According to DFT (LDA), In2Al3P4As in Imm2 (remark: doubtful: it includes the strain energy of another functional's geometry) has a formation energy of -0.43 eV/atom. At the optB88-vdW level, monoclinic CaC2N2Se2 in No. 15 (remark: doubtful: it includes the strain energy of another functional's geometry) shows a formation energy of -0.39 eV/atom.